Computed values

[r²SCAN+rVV10] Al3 Co1 (P63/mmc): V/N = 13.7 Å^3/atom
[r²SCAN] Ga4 Lu1 Ti2 (I4/mmm), +3.6% uniaxial strain along [001], other dimensions held: DOS near EF (about ±0.2 eV) = 0.763 states/eV per atom, energy difference ΔE with respect to the unstrained lattice = 11.35 meV per atom, σ (uniaxial, tension positive) = 5.625 GPa